Calculated properties

- Ga<sub>2</sub>Al<sub>5</sub>P<sub>2</sub>As<sub>5</sub> (Cm, monoclinic), neutral As-on-P antisite defect (As<sub>P</sub>) (site 1 of 2), 42-atom cell: DFT (PBE) average displacement of first-nearest-neighbor atoms away from the defect site 0.066 Å, greatest distance moved by any host atom 0.067 Å
- ordered Ga<sub>0.5</sub>Al<sub>0.5</sub>P (R3m, rhombohedral), (11-20) slab, 7.8 Å film: DFT (PBE) electron affinity χ 4.22 eV
- InGa<sub>2</sub>Al<sub>2</sub>Sb<sub>5</sub> (Imm2, orthorhombic): DFT (PBE) cell length a 4.451 Å, lattice constant b 22.23 Å, c-axis lattice parameter 6.290 Å, D<sub>calc</sub> 4.894 g cm⁻³, ⟨d<sub>NN</sub>⟩ 2.703 Å, shortest interatomic distance 2.686 Å
- SiC (Cm, monoclinic), substitutional Ga impurity at the Si site (Ga<sub>Si</sub>) (site 6 of 6), 1 in 12: DFT (PBEsol) (remark: doubtful) total spin magnetic moment of the cell 0.407 μB, largest on-site spin moment 0.061 μB